Calculated properties

Ga3Al5N8 in Cm, Zn_Ga center (site 1 of 3), 1 in 6 by LDA → substitution energy E_sub 2.68 eV
HgS in P63mc, Al_Hg center (site 2 of 3), 1 in 18 by PBE → substitution energy E_sub -1.84 eV
Pt2Si in I4/mmm, Au substituting for Pt, 1 in 16 by PW91 (remark: doubtful: it includes the strain energy of another functional's geometry) → substitution energy E_sub 1.33 eV
Hf3Ge2 in P4/mbm, Ti_Hf center (4-fold site), 1 in 18 by PBEsol → substitution energy E_sub 0.17 eV
ScZnInO4 in R3m, Ga_Zn center, 1 in 4 by PBEsol → substitution energy E_sub -0.12 eV
ScAlIn2O6 in R3, Sn_Al center, 1 in 4 by r2SCAN → substitution energy E_sub 5.28 eV
WMoSe4 in P-6m2, Bi substituting for W, under +2.4% of biaxial strain in the (0001) plane, 1 in 4 by PBE (remark: doubtful: it includes the strain energy of another functional's geometry) → substitution energy E_sub 5.25 eV
cubic ReO3, Ta_Re center, 1 in 8 by PBEsol (remark: doubtful: it includes the strain energy of another functional's geometry) → substitution energy E_sub -3.43 eV